{"formula": "ordered Ge0.25Si0.75O2", "sg": "P3221", "case": "T = 300 K", "xc": "r2SCAN meta-GGA", "phonon frequency below which 50% of the heat is carried [1/cm]": 57, "phonon frequency below which 90% of the heat is carried [1/cm]": 167}
{"formula": "Na2SnF6", "sg": "P42/mnm", "case": "at 300 K", "xc": "r2SCAN meta-GGA", "phonon frequency below which 50% of the heat is carried [1/cm]": 45, "phonon frequency below which 90% of the heat is carried [1/cm]": 189}